DFT results

MACE-MPA-0 (machine-learned potential) run on B3 BeTe finished: formation energy from the elements = -0.39 eV/atom
r²SCAN run on MgRuCoSi (F-43m) finished: formation energy from the elements = -0.30 eV/atom
LDA run on BiSbOSe₂ (Cmc2₁) (remark: doubtful: it includes the strain energy of another functional's geometry) finished: formation energy from the elements = -0.62 eV/atom
HSE run on Mg₃Hf₂ZrO₉ (Cmmm) finished: formation energy from the elements = -2.70 eV/atom
GGA-PBEsol run on Ba₂SrHf₂O₇ (I4/mmm) finished: formation energy from the elements = -3.29 eV/atom
SevenNet-l3i5 (machine-learned potential) run on SrMgZnAl₂ (Imm2) finished: formation energy from the elements = -0.23 eV/atom
MACE-MPA-0 (machine-learned potential) run on W4TiN5 (P-6m2) finished: formation energy from the elements = -0.53 eV/atom
rVV10 run on Ge2SSe2Te (P3m1) finished: formation energy from the elements = -0.09 eV/atom
MACE-MPA-0 (machine-learned potential) run on Ti₄N₅ (I4/m) finished: formation energy from the elements = -1.55 eV/atom
GGA-PBEsol run on Na₂InGaS₄ (I4̄) finished: formation energy from the elements = -0.91 eV/atom
GGA-PBEsol run on Sc₄InSnC₂ (P6̄m2) finished: formation energy from the elements = -0.68 eV/atom
HSE run on In₂Ga₂AsP₃ (R3m) finished: formation energy from the elements = -0.24 eV/atom
r2SCAN+rVV10 run on V₂NiPd₅ (I4/mmm) (remark: doubtful) finished: formation energy from the elements = -0.22 eV/atom
HSE run on In₂Al₃As₄P (R3m) (remark: doubtful: it includes the strain energy of another functional's geometry) finished: formation energy from the elements = -0.50 eV/atom
r²SCAN run on NaLiZnGeSe₄ (Pc) finished: formation energy from the elements = -0.87 eV/atom
r2SCAN+rVV10 run on MgPb₄Te₂S₂Se (C2/m) finished: formation energy from the elements = -0.72 eV/atom